{"formula": "heavily niobium-doped β-Ga2O3 (C2/m) with dopants occupying 4.17% of the gallium sites (1.6×10²¹ atoms/cm³)", "case": "periodic array of neutral dopants, site beside 6 O, at the undoped r2SCAN lattice, site symmetry m, no spin-orbit coupling", "xc": "r2SCAN", "remark": "not checked against measurements; dopant states pin the Fermi level, so the carrier count is an estimate", "mean energy of the third-lowest majority-spin Nb d level in the conduction band (above the valence band edge) [eV]": 4.50, "bottom of the third-lowest majority-spin Nb d level in the conduction band (above the valence band edge) [eV]": 4.39, "top of the third-lowest majority-spin Nb d level in the conduction band (above the valence band edge) [eV]": 4.53, "filling of the third-lowest majority-spin Nb d level in the conduction band [%]": 0.0, "share on Nb of the third-lowest majority-spin Nb d level in the conduction band [%]": 75}